First-principles data

Formula	Symmetry	Method	Result
cubic CaTiO3	Pm-3m	r²SCAN	elastic constant C11 373 GPa; elastic constant C12 106 GPa; elastic constant C44 106 GPa
orthorhombic Ba4Au3Sn	Pmm2	r²SCAN	elastic constant C44 14.5 GPa; elastic constant C55 12.2 GPa; elastic constant C66 16.4 GPa